Simulation summary

| formula | space group | functional | E_surf [J/m²] |
|---|---|---|---|
| cubic Nb₆BiSb (111) | F4₁32 | DFT-r2SCAN | 1.9 |
| triclinic Sb₅B₂₂N₂₂H₂Br₇F₂ (001) | P1 | r2SCAN+rVV10 | 0.1 |
| tetragonal SrHf₂H₆ (001) | P4/nmm | DFT-r2SCAN | 0.4 |
| rhombohedral Ge₆As₂Te₉ (101̄4) | R3m | r2SCAN+rVV10 | 0.2 |